Simulation summary

crystal & space group & system & functional & remark & result \\
\hline
K4OBr2(100) surface & I4/mmm & 10.2 Å thick & r2SCAN+D4 & - & ionization energy 2.66 eV \\
Ca2Mg3La & P4/mmm & Sr_La center, 1/4 substitution & HSEsol & - & density of states within about 0.4 eV of the Fermi level 0.759 states/eV per atom \\
W2Mo3S9Se & - & neutral V_S center (site 8 of 9) in a sheet, 30 atoms per supercell & HISS & doubtful & electron affinity 4.55 eV \\
MgZn2Se2Te & Cmc21 & - & LDA & - & volume 24.7 Å³ per atom \\
Mg2ZnHgTe4 & Pm & - & PET-OMAD-S+D3(BJ) (machine-learned potential) & - & bulk modulus 43 GPa \\
TaAl6 & - & slab cut parallel to the (101) plane, ~8 Å thick ({771} of the parent cubic lattice), outermost Al replaced by Cu & GGA-PBEsol & - & work function 4.24 eV \\
MgSc4PdCu2 & R-3m & - & r²SCAN & - & density of states within about 0.4 eV of the Fermi level 0.751 states/eV per atom \\
ZrTa2NbN4 & P4mm & - & r2SCAN+SOC & - & density of states within about 0.4 eV of the Fermi level 0.382 states/eV per atom \\
MnRuNiAl(110) surface & F-43m & 6.2 Å thick & SOGGA & doubtful: it includes the strain energy of another functional's geometry & surface energy 2.47 J/m² \\
CsKLi2TiSe4 & P2 & - & SCAN & - & calculated band gap 2.30 eV \\
PbSnSeTe & R-3m & - & N12-SX & - & calculated widest gap near the Fermi level 0.545 eV; calculated gap between filled and empty levels 0.545 eV \\
Sr4Ru2CoNiSi4 & I-42m & - & WC & doubtful: it includes the strain energy of another functional's geometry & formation energy -0.54 eV per atom \\